Simulation summary

When the gas-phase reaction WOCl4 → WOCl3 + Cl is calculated with RPBE//PBE0-D3(BJ), the reaction enthalpy Δ$_{r}$H at T = 298 K is 277.8 kJ mol⁻¹.

We ran harmonic transition-state theory on optB88-vdW//rev-vdW-DF2 on the reaction between adsorbed Al(N(CH$_{3}$)$_{2}$)3 and adsorbed Ta(CH$_{3}$)$_{3}$Cl$_{2}$ yielding Al(N(CH$_{3}$)$_{2}$)3Cl and Ta(CH$_{3}$)$_{3}$Cl adsorbates on aluminum-terminated Al$_{3}$Ta(110) (remark: the same calculation in rev-vdW-DF2 missed its lab check on barriers; an adsorbed state has a lower form, perhaps behind a barrier) and found that its log10 of the forward rate constant in s⁻¹ at 200 °C, per site at unit coverages is 4.4, its log10 of the forward rate constant in s⁻¹ at 300 °C, per site at unit coverages is 5.3 and its log10 of the forward rate constant in s⁻¹ at 400 °C, per site at unit coverages is 6.0.

We ran r2SCAN-D4//ωB97X-D3(BJ) on the electron-induced cleavage of a free IrCl(CO)$_{3}$ molecule into neutral IrCl(CO)$_{2}$, the CO⁺ fragment ion and 2 outgoing electrons (remark: not checked against measurements) and found that its thermodynamic energy threshold E$_{thr}$ at 0 K is 15.38 eV.

When one S atom captured by the Ni monovacancy in nickel monoaluminide in Pm-3m, No. 221 (sulfur with 8 Al and 6 Ni in its coordination shell) is calculated with r2SCAN+rVV10 on rescaled r2SCAN geometries (remark: not checked against measurements), the interstitial S–vacancy binding energy without zero-point correction (positive = attractive) is 2.79 eV and the S–vacancy binding energy (relative to interstitial S, positive for attraction, with r2SCAN ZPE correction) is 2.84 eV.

When the F_O defect in a-In-Ga-Zn-O with a cation ratio of In:Ga:Zn = 5:1:6 (nearest neighbors of the original O atom: Zn (1.99 Å), In (2.05 Å), Zn (2.12 Å), In (2.31 Å), E$_{F}$ = E$_{C}$, vs. ½F$_{2}$ and ½O$_{2}$) is calculated with HSE06 (relaxed in HSE06) (remark: a learned potential made the glass; not checked against measurements; one site in one model), the formation energy in charge state +1 is -1.38 eV.

We ran HISS on N on Ga's site in wurtzite GaN in P63mc (net spin 1 μB at charge +3 and 0 μB at charge +2) (remark: such values missed their lab check) and found that its reorganization energy in charge state +3, from the optimized geometry of charge state +2 is 0.75 eV, its Huang-Rhys parameter for charge state +3, from the relaxed geometry of charge state +2 is 18, its effective harmonic phonon energy of the q = +3 potential energy curve in the +3/+2 configuration coordinate diagram is 37 meV, its reorganization energy in charge state +2, from the optimized geometry of charge state +3 is 0.78 eV, its Huang-Rhys parameter for charge state +2, from the relaxed geometry of charge state +3 is 18 and its effective harmonic phonon energy of the q = +2 potential energy curve in the +3/+2 configuration coordinate diagram is 38 meV.

We ran scalar-relativistic r2SCAN on an isolated neutral Co–As atom pair (head-on impact, CM-frame energies, lowest electronic state obtained) (remark: not checked against measurements; r2SCAN's free Co atom has a configuration that isn't the lowest in CCSD(T)) and found that its minimum internuclear distance at a collision energy of 1 eV is 1.670 angstrom, its minimum internuclear distance at a collision energy of 3 eV is 1.591 angstrom, its minimum internuclear distance at a collision energy of 10 eV is 1.429 angstrom, its minimum internuclear distance at a collision energy of 30 eV is 1.232 angstrom and its minimum internuclear distance at a collision energy of 100 eV is 0.995 angstrom.

When a short-circuited SrRuO$_{3}$/PbTiO$_{3}$/SrRuO$_{3}$ (001) capacitor with a tetragonal P4mm film and SrO-terminated electrodes (17 cation planes thick, ending in TiO2, cubic perovskite SrRuO3 strained to fit the film, abrupt single-domain model, with Zr in place of all the outermost cations at its top interface, polarized away from the top interface, planes counted from the interface that the polarization points away from) is calculated with r2SCAN+rVV10 (remark: not checked against measurements), the mean net Bader charge on the cations of cation layer 1 is 2.60 e, the mean net Bader charge on the cations of cation layer 2 is 1.37 e, the mean net Bader charge on the cations of cation layer 3 is 2.32 e, the mean net Bader charge on the cations of cation layer 4 is 1.43 e, the mean net Bader charge on the cations of cation layer 5 is 2.31 e and the mean net Bader charge on the cations of cation layer 6 is 1.43 e.

We ran r2SCAN with HSE06 band edges on substitutional Cl on the C site in 3C-carborundum in F-43m, No. 216 (at the chemical-potential limit giving the lowest formation energy, Δμ(Cl) = -1.8 eV, Δμ(C) = -0.59 eV (elemental references)) (remark: not converged with the cell's size; an unsure finite-size correction; not checked against measurements) and found that its formation energy in the +3 charge state with the Fermi level at the valence band maximum is 1.11 eV and its energy of defect formation with the Fermi level at the gap centre is 4.45 eV.

When the reaction [C6H6N]* + Mo(CO)6 → [C6H6N]Mo(CO)5* + CO at a full inhibitor layer of aniline (bound by aniline + OH* → C6H6N* + H2O; 4.5 per nm²), less one molecule per cell, on amorphous Al2O3 with 7.2 OH per nm² (1.11 nm² cell) is calculated with optB88-vdW//r2SCAN+rVV10 (remark: not checked against measurements; one patch of a glass that a learned potential made; the slab has a lower form), the E$_{TS}$ relative to the separated reactants is 1.03 eV, the energy barrier with respect to the adsorbed state is 1.65 eV, the final-state energy with products adsorbed, relative to reactants at infinite separation is 0.40 eV and the ΔE$_{r}$ for non-interacting reactants going to non-interacting products is 0.41 eV.

We ran HSE06 (relaxed in HSE06) on chlorine interstitial defect in a-In-Zn-O, In/Zn = 1/2 (at a site where it rests at charge -1 as a chloride ion, with Cl bonded to Zn at 2.30 Å, Zn at 2.43 Å, Zn at 2.46 Å, In at 2.92 Å, Fermi level at the conduction band minimum, against ½Cl2) (remark: a learned potential made the glass; not checked against measurements; one site in one model; includes a lasting rearrangement of the glass) and found that its formation energy in charge state -1 is -0.40 eV.

When Mo(CO)6 adsorbed on a full inhibitor layer of acetic acid (bound by AcOH + OH* → C2H3O2* + H2O; 3.4 per nm²), less one molecule per cell, on amorphous SiO2 with 4.1 OH per nm² (1.45 nm² cell) is calculated with rev-vdW-DF2//r2SCAN+rVV10 (remark: not checked against measurements; one patch of a glass that a learned potential made; the slab has a lower form), the non-dissociative adsorption energy (negative if bound) is -0.51 eV.

We ran rev-vdW-DF2//r2SCAN+rVV10 on diethyl sulfide adsorbed on amorphous HfO$_{2}$ with 6.7 OH per 100 Å² of surface (1.19 nm² of surface per supercell) (remark: not checked against measurements; one patch of a glass that a learned potential made) and found that its non-dissociative adsorption energy (negative if bound) is -1.04 eV.

We ran PBEsol on rescaled r2SCAN geometries on the Ru_Cu–F_Cu defect pair in copper in Fm-3m, No. 225 (supercell of 108 sites, pair distance 2.26 Å, ideal sites 2.53 Å apart, 2 shared host neighbours) (remark: the same calculation in r2SCAN missed its lab check on indium's pairs in Cu and Ag) and found that its E$_{b}$ (positive if bound) is -0.180 eV.

When the gas-phase reaction Cu(dmap) → Cu + dmap (dmap: 1-dimethylamino-2-propoxo) is calculated with a collision-limit estimate on PBE0-D3(BJ) (remark: not checked against measurements), the upper-bound log10 k(p→∞) at 200 °C, with k in s⁻¹ is -12.4, the upper-bound log10 k(p→∞) at 300 °C, with k in s⁻¹ is -7.2 and the upper-bound log10 k(p→∞) at 400 °C, with k in s⁻¹ is -3.6.

When the etch step (*Si)2(*SiCl)Si• + BCl3(g) → (*Si)2(*SiCl)SiCl + BCl2(g) (the dangling bond taking Cl from BCl3) on (2×1) Si(100) with Cl on every dimer atom, one each (periodic surface cell, 1.18 nm² in area) is calculated with HSE06-D3(BJ)//r2SCAN+rVV10 with a ωB97M-V cluster correction (remark: not checked against measurements), the reactant adsorption energy before reaction (negative means binding) is -0.35 eV, the energy change of reaction, separated reactants to products after desorption is 0.94 eV, the reaction energy to the adsorbed products, referenced to the separated reactants, excluding desorption is 0.70 eV and the desorption energy of the volatile product is 0.23 eV.

When the gas-phase dissociation Te(NH2)⁺ → Te + NH2⁺ is calculated with ωB97M-V//ωB97X-D3(BJ) (remark: not checked against measurements; a ground state's spin is unsure), the dissociation energy at 0 K is 5.19 eV.

We ran binary-encounter-Bethe (BEB) theory on Hartree-Fock orbitals with an ωB97M-V threshold on gaseous PH2Me (name: methylphosphine) (remark: not checked against measurements) and found that its maximum of the total ionization cross section σ$_{ion}$(E) for electron collisions is 7.38 Å² and its electron energy at the ionization cross section maximum is 65 eV.

When the reaction Ru(EtCp)2 → C14H17Ru* + H* (by C-H scission; Ru(EtCp)2 = bis(ethylcyclopentadienyl)ruthenium) at a full inhibitor layer of bis(dimethylamino)dimethylsilane (bound by SiMe2(NMe2)2 → SiC6H17N2* + ½ H2; 2.0 per nm²) on bare Mo(110) (1.54 nm² cell) is calculated with r2SCAN+rVV10 (remark: not checked against measurements; an unconfirmed saddle; the inhibitors move aside, over an unknown barrier), the E$_{TS}$ relative to the separated reactants is 0.33 eV, the energy barrier with respect to the adsorbed state is 1.12 eV and the change in transition-state energy due to the inhibitor (inhibited − uninhibited, most favorable site on each) is 3.43 eV.

When a 4-layer WS$_{2}$ slab with stacking order AbA BcB CaC AbA (anions in capital letters, lowest plane first, gate-doped equally from both sides, carrier distribution at 300 K, atoms not allowed to move) is calculated with rev-vdW-DF2 with spin-orbit coupling (remark: not checked against measurements), the fraction of the 2DHG in layer 1 from the bottom at sheet density p$_{s}$ = 3×10¹³ cm⁻² is 0.12, the fraction of the 2DHG in layer 2 from the bottom at sheet density p$_{s}$ = 3×10¹³ cm⁻² is 0.28, the fraction of the 2DHG in layer 3 from the bottom at sheet density p$_{s}$ = 3×10¹³ cm⁻² is 0.37, the fraction of the 2DHG in layer 4 from the bottom at sheet density p$_{s}$ = 3×10¹³ cm⁻² is 0.23, the fraction of the 2DHG in layer 1 from the bottom at sheet density p$_{s}$ = 1×10¹³ cm⁻² is 0.06 and the fraction of the 2DHG in layer 2 from the bottom at sheet density p$_{s}$ = 1×10¹³ cm⁻² is 0.29.

We ran detailed balance with unit sticking on optB88-vdW//rev-vdW-DF2 on Ir(EtCp)(cod) adsorbed on Ir(211) (cod: 1,5-cyclooctadiene) (remark: the same calculation in rev-vdW-DF2 missed its lab check on binding energies) and found that its lg(k$_{des}$/s⁻¹) at T = 200 °C is -24.4, its lg(k$_{des}$/s⁻¹) at T = 300 °C is -16.6 and its lg(k$_{des}$/s⁻¹) at T = 400 °C is -11.1.

When samarium-doped Hf$_{0.5}$Zr$_{0.5}$O$_{2}$ in the polar Pca2_1 phase, Sm on 12.5% of cation sites with compensating V_O on 3.12% of O sites (σ = 0, single SQS configuration, Hf$_{14}$Zr$_{14}$Sm$_{4}$O$_{62}$) is calculated with HSE06 (remark: not checked against measurements; the polar phase is strongly distorted), the one third of the trace of the optical dielectric tensor is 4.45.

We ran LAK on r2SCAN geometries on a Ga atom (bonded to 4 O at 1.83 to 1.91 Å) (the lower in coupling of 2 such) in amorphous Ga-Zn-O with Ga:Zn = 2:1 (quenched, defect-free, sample ID 2) (remark: such values missed their lab check; a learned potential made the glass) and found that its ⁷¹Ga quadrupolar coupling constant C_Q is -21.2 MHz.

We ran r²SCAN on a Ga atom (bonded to 4 O; 3.48 Å from the defect) at an O vacancy holding one H (charge -1; as H on metal; the missing O was bonded to 2 In and 2 Zn; nearest metals Zn at 1.8 Å, In at 2.1 Å, Zn at 2.1 Å, In at 2.4 Å and Ga at 3.3 Å) in amorphous phase of InGaZnO$_{4}$ (270 K/ps quench) (remark: such values missed their lab check; a learned potential made the glass; it may ionize in a larger cell; metals trap two of the electrons, and in HSE06 such forms are almost never as stable as charge +1; the sign means little, as η is near 1) and found that its ⁷¹Ga quadrupolar coupling constant C_Q is -11.7 MHz and its asymmetry parameter of the nuclear quadrupole interaction is 0.94.